Calculated properties

A surface Zr atom (bonded to 6 O and H, and to C of the adsorbate; 1.5 Å below the adsorbate-free surface's top heavy atom) beside intact adsorbed Hf(NEtMe)4 on bare monoclinic ZrO2(-111) (coverage 0.75 per nm²) was studied in r2SCAN ΔSCF on r2SCAN+rVV10 geometries (remark: its lab check passed, but had no case like this; less sure for a transition metal in a compound), where its initial-state part of the Zr 3d5/2 shift (relative to the substrate's own line) equals -0.05 eV.